LAK with a full core hole on r2SCAN geometries predicts that an O atom (neighbours Ga at 1.81 Å (which has 4 O), In at 2.07 Å (4 O), In at 2.42 Å (6 O); 2.03 Å from the defect) at an O vacancy (charge +2; the missing O was bonded to 1 In and 2 Ga; nearest metals Ga at 2.0 Å, In at 2.4 Å, Ga at 3.0 Å, Ga at 3.1 Å and Ga at 3.2 Å) in amorphous 1:2:1 indium-gallium-zinc oxide (1 eV broadening, energy scale calibrated to ZnO's measured peak) (remark: not checked against measurements; a learned potential made the glass) has an O K-edge absorption intensity at the top of peak 1 of 4 (as a cross section) of 1.05 Mb, an O K-edge XANES peak height (absolute cross section, 2nd of 4 peaks) of 0.69 Mb, an O K-edge XAS peak height (absolute cross section, 3rd of 4 peaks) of 0.68 Mb and an O K-edge absorption cross section at the 4th of 4 peaks of 0.44 Mb.
r2SCAN with half a core hole predicts that an O atom (neighbours Ga at 1.91 Å (which has 6 O), In at 2.09 Å (5 O), In at 2.23 Å (6 O)) in amorphous In-Ga mixed oxide with a molar In-to-Ga ratio of 1:2 (defect-free, quenched sample 7, 1 eV broadening, energy scale calibrated to ZnO's measured peak) (remark: not checked against measurements; a learned potential made the glass) has an O K-edge absorption intensity at the top of peak 1 of 3 (as a cross section) of 1.01 Mb, an O K-edge XANES peak height (absolute cross section, 2nd of 3 peaks) of 0.85 Mb and an O K-edge XAS peak height (absolute cross section, 3rd of 3 peaks) of 0.55 Mb.
r2SCAN with half a core hole gives an O atom (neighbours Zn at 1.99 Å (which has 4 O), Zn at 2.09 Å (4 O), In at 2.16 Å (5 O), In at 2.26 Å (5 O)) in low-density amorphous structure of InGaZnO4 at 5.24 grams per cubic centimetre (defect-free, quenched sample 1, 1 eV broadening, energy scale calibrated to ZnO's measured peak) (remark: not checked against measurements; a learned potential made the glass) an O K-edge absorption intensity at the top of peak 1 of 3 (as a cross section) of 1.28 Mb, an O K-edge XANES peak height (absolute cross section, 2nd of 3 peaks) of 0.56 Mb and an O K-edge XAS peak height (absolute cross section, 3rd of 3 peaks) of 0.50 Mb.
r2SCAN with half a core hole gives an O atom (of a hydroxyl; neighbours Zn at 1.98 Å (which has 4 O), Zn at 2.07 Å (5 O), Zn at 2.40 Å (5 O); H at 0.977 Å; 0.98 Å from the defect) at interstitial H (charge +1; as a hydroxyl; nearest metals Zn at 2.4 Å, Zn at 2.5 Å, Zn at 2.6 Å, Zn at 2.8 Å and Zn at 2.8 Å) in amorphous Ga-Zn mixed oxide with a molar Ga-to-Zn ratio of 1:5 (1 eV broadening, energy scale calibrated to ZnO's measured peak) (remark: not checked against measurements; a learned potential made the glass) an O K-edge absorption intensity at the top of peak 1 of 5 (as a cross section) of 1.02 Mb, an O K-edge XANES peak height (absolute cross section, 2nd of 5 peaks) of 1.06 Mb, an O K-edge XAS peak height (absolute cross section, 3rd of 5 peaks) of 0.87 Mb, an O K-edge absorption cross section at the 4th of 5 peaks of 0.78 Mb and an O K-edge absorption cross section at the 5th of 5 peaks of 0.59 Mb.
LAK with a full core hole on r2SCAN geometries gives an O atom (neighbours Ga at 1.86 Å (which has 4 O), In at 2.17 Å (5 O), In at 2.22 Å (7 O), In at 2.41 Å (7 O)) in amorphous In-Ga mixed oxide with a molar In-to-Ga ratio of 2:1 (defect-free, quenched sample 4, 1 eV broadening, energy scale calibrated to ZnO's measured peak) (remark: not checked against measurements; a learned potential made the glass) an O K-edge absorption intensity at the top of peak 1 of 2 (as a cross section) of 1.15 Mb and an O K-edge XANES peak height (absolute cross section, 2nd of 2 peaks) of 1.01 Mb.
LAK with a full core hole on r2SCAN geometries gives an O atom (neighbours Zn at 1.90 Å (which has 4 O), Zn at 2.01 Å (4 O), Zn at 2.02 Å (4 O), In at 2.08 Å (5 O); 2.39 Å from the defect) at an O vacancy (charge +2; the missing O was bonded to 2 In and 2 Zn; nearest metals Zn at 2.1 Å, Zn at 2.5 Å, In at 2.5 Å, Zn at 2.9 Å and In at 2.9 Å) in amorphous In-Zn mixed oxide with a molar In-to-Zn ratio of 1:3 (1 eV broadening, energy scale calibrated to ZnO's measured peak) (remark: not checked against measurements; a learned potential made the glass; includes a lasting rearrangement of the glass) an O K-edge absorption intensity at the top of peak 1 of 3 (as a cross section) of 0.80 Mb, an O K-edge XANES peak height (absolute cross section, 2nd of 3 peaks) of 0.89 Mb and an O K-edge XAS peak height (absolute cross section, 3rd of 3 peaks) of 0.47 Mb.
LAK with a full core hole on r2SCAN geometries gives an O atom (neighbours Zn at 2.01 Å (which has 3 O), In at 2.05 Å (6 O), Zn at 2.09 Å (4 O), In at 2.18 Å (6 O); 2.76 Å from the defect) at an O vacancy (charge 0; the missing O was bonded to 1 In and 2 Zn; nearest metals Zn at 1.6 Å, Zn at 1.6 Å, In at 1.8 Å, In at 3.1 Å and In at 3.6 Å) in amorphous In-Zn mixed oxide with a molar In-to-Zn ratio of 5:1 (1 eV broadening, energy scale calibrated to ZnO's measured peak) (remark: not checked against measurements; a learned potential made the glass) an O K-edge absorption intensity at the top of peak 1 of 2 (as a cross section) of 1.03 Mb and an O K-edge XANES peak height (absolute cross section, 2nd of 2 peaks) of 0.77 Mb.
r2SCAN with a full core hole predicts that an O atom (neighbours In at 2.08 Å (which has 5 O), In at 2.12 Å (6 O), In at 2.15 Å (6 O), In at 2.18 Å (6 O)) in amorphous 3:2:1 indium-gallium-zinc oxide (defect-free, quenched sample 8, 1 eV broadening, energy scale calibrated to ZnO's measured peak) (remark: not checked against measurements; a learned potential made the glass) has an O K-edge absorption intensity at the top of peak 1 of 3 (as a cross section) of 0.95 Mb, an O K-edge XANES peak height (absolute cross section, 2nd of 3 peaks) of 0.86 Mb and an O K-edge XAS peak height (absolute cross section, 3rd of 3 peaks) of 0.46 Mb.
r2SCAN with a full core hole predicts that an O atom (neighbours In at 2.05 Å (which has 5 O), In at 2.11 Å (5 O), In at 2.12 Å (6 O)) in amorphous In-Ga-Zn oxide (In:Ga:Zn = 10:1:1) (defect-free, quenched sample 7, 1 eV broadening, energy scale calibrated to ZnO's measured peak) (remark: not checked against measurements; a learned potential made the glass) has an O K-edge absorption intensity at the top of peak 1 of 3 (as a cross section) of 0.89 Mb, an O K-edge XANES peak height (absolute cross section, 2nd of 3 peaks) of 0.67 Mb and an O K-edge XAS peak height (absolute cross section, 3rd of 3 peaks) of 0.44 Mb.
LAK with a full core hole on r2SCAN geometries predicts that an O atom (neighbours Ga at 1.80 Å (which has 4 O), Ga at 1.86 Å (6 O), Ga at 2.33 Å (5 O); 3.69 Å from the defect) at an O vacancy (charge 0; the missing O was bonded to 3 Ga; nearest metals Ga at 1.3 Å, Ga at 1.4 Å, Ga at 3.0 Å, Ga at 3.2 Å and Ga at 3.5 Å) in amorphous Ga-Zn mixed oxide with a molar Ga-to-Zn ratio of 5:1 (1 eV broadening, energy scale calibrated to ZnO's measured peak) (remark: not checked against measurements; a learned potential made the glass; includes a lasting rearrangement of the glass) has an O K-edge absorption intensity at the top of peak 1 of 2 (as a cross section) of 0.87 Mb and an O K-edge XANES peak height (absolute cross section, 2nd of 2 peaks) of 0.77 Mb.
r2SCAN with a full core hole gives an O atom (neighbours Ga at 1.89 Å (which has 4 O), Ga at 1.90 Å (4 O), Zn at 2.14 Å (4 O), Zn at 2.28 Å (5 O)) in amorphous Ga-Zn oxide (Ga:Zn = 1:1) (defect-free, quenched sample 4, 1 eV broadening, energy scale calibrated to ZnO's measured peak) (remark: not checked against measurements; a learned potential made the glass) an O K-edge absorption intensity at the top of peak 1 of 2 (as a cross section) of 1.57 Mb and an O K-edge XANES peak height (absolute cross section, 2nd of 2 peaks) of 0.97 Mb.
r2SCAN with half a core hole predicts that an O atom (neighbours Ga at 1.82 Å (which has 4 O), Ga at 1.95 Å (5 O), In at 2.12 Å (6 O)) in amorphous 1:3:6 indium-gallium-zinc oxide (defect-free, quenched sample 6, 1 eV broadening, energy scale calibrated to ZnO's measured peak) (remark: not checked against measurements; a learned potential made the glass) has an O K-edge absorption intensity at the top of peak 1 of 3 (as a cross section) of 1.11 Mb, an O K-edge XANES peak height (absolute cross section, 2nd of 3 peaks) of 1.12 Mb and an O K-edge XAS peak height (absolute cross section, 3rd of 3 peaks) of 0.54 Mb.
r2SCAN with half a core hole predicts that an O atom (of a hydroxyl; neighbours In at 2.16 Å (which has 6 O), In at 2.45 Å (6 O); H at 0.970 Å; 0.97 Å from the defect) at interstitial H (charge +1; as a hydroxyl; nearest metals In at 2.5 Å, In at 2.7 Å, Ga at 3.0 Å, In at 3.2 Å and In at 3.3 Å) in amorphous In-Ga-Zn oxide (In:Ga:Zn = 1:4:1) (1 eV broadening, energy scale calibrated to ZnO's measured peak) (remark: not checked against measurements; a learned potential made the glass) has an O K-edge absorption intensity at the top of peak 1 of 4 (as a cross section) of 1.05 Mb, an O K-edge XANES peak height (absolute cross section, 2nd of 4 peaks) of 1.04 Mb, an O K-edge XAS peak height (absolute cross section, 3rd of 4 peaks) of 1.06 Mb and an O K-edge absorption cross section at the 4th of 4 peaks of 0.57 Mb.
LAK with a full core hole on r2SCAN geometries gives an O atom (neighbours Ga at 1.82 Å (which has 4 O), In at 2.11 Å (6 O), In at 2.19 Å (5 O)) in amorphous 3:1:1 indium-gallium-zinc oxide (defect-free, quenched sample 7, 1 eV broadening, energy scale calibrated to ZnO's measured peak) (remark: not checked against measurements; a learned potential made the glass) an O K-edge absorption intensity at the top of peak 1 of 2 (as a cross section) of 1.24 Mb and an O K-edge XANES peak height (absolute cross section, 2nd of 2 peaks) of 0.36 Mb.
LAK with a full core hole on r2SCAN geometries predicts that an O atom (of a hydroxyl; neighbours Zn at 2.08 Å (which has 4 O), Zn at 2.08 Å (5 O), In at 2.18 Å (5 O); H at 0.988 Å; 0.99 Å from the defect) at interstitial H (charge +1; as a hydroxyl; nearest metals Zn at 2.5 Å, Zn at 2.6 Å, Ga at 2.7 Å, In at 2.7 Å and In at 2.9 Å) in amorphous 2:2:1 indium-gallium-zinc oxide (1 eV broadening, energy scale calibrated to ZnO's measured peak) (remark: not checked against measurements; a learned potential made the glass) has an O K-edge absorption intensity at the top of peak 1 of 3 (as a cross section) of 1.24 Mb, an O K-edge XANES peak height (absolute cross section, 2nd of 3 peaks) of 1.23 Mb and an O K-edge XAS peak height (absolute cross section, 3rd of 3 peaks) of 0.76 Mb.
r2SCAN with a full core hole predicts that an O atom (neighbours Ga at 1.82 Å (which has 4 O), Ga at 1.86 Å (4 O), Zn at 2.03 Å (4 O)) in amorphous 1:1:2 indium-gallium-zinc oxide (defect-free, quenched sample 5, 1 eV broadening, energy scale calibrated to ZnO's measured peak) (remark: not checked against measurements; a learned potential made the glass) has an O K-edge absorption intensity at the top of peak 1 of 2 (as a cross section) of 1.34 Mb and an O K-edge XANES peak height (absolute cross section, 2nd of 2 peaks) of 0.42 Mb.
r2SCAN with a full core hole gives an O atom (neighbours Zn at 1.96 Å (which has 4 O), Zn at 2.01 Å (5 O), In at 2.09 Å (5 O), In at 2.52 Å (6 O)) in amorphous In-Zn oxide (In:Zn = 2:1) (defect-free, quenched sample 2, 1 eV broadening, energy scale calibrated to ZnO's measured peak) (remark: not checked against measurements; a learned potential made the glass) an O K-edge absorption intensity at the top of peak 1 of 2 (as a cross section) of 1.07 Mb and an O K-edge XANES peak height (absolute cross section, 2nd of 2 peaks) of 1.03 Mb.